Simulation summary

r2SCAN on HSE06 geometries run on polar orthorhombic HfO2 in #29, La-Ta pair (La_Hf–Ta_Hf), charge +1, spin 1/2, about C1 symmetry, nucleus: Hf with 7 O at 2.02 to 2.24 Å, 2.09 Å from the atom with the most spin (remark: a lower, rearranged state exists; the electron may be partly the host's own; the isotropic part lacks core polarization) finished: Hf-177 isotropic HFCC = -21.7 MHz, ¹⁷⁷Hf anisotropic hyperfine parameter b (A∥ = a + 2b) = -0.82 MHz
DD-PBE0 on HSE06 geometries run on ordered Hf0.5Zr0.5O2 in #7, Ga-Y pair (Ga_Hf–Y_Zr), polar orthorhombic phase, Hf and Zr in alternate (001) planes, charge -1, spin 1/2, about C1 symmetry, nucleus: Hf with 7 O at 2.03 to 2.28 Å, 4.58 Å from the atom with the most spin (remark: this charge is never the stable one; the isotropic part lacks core polarization) finished: Hf-177 isotropic HFCC = 4.08 MHz, ¹⁷⁷Hf anisotropic hyperfine parameter b (A∥ = a + 2b) = 1.15 MHz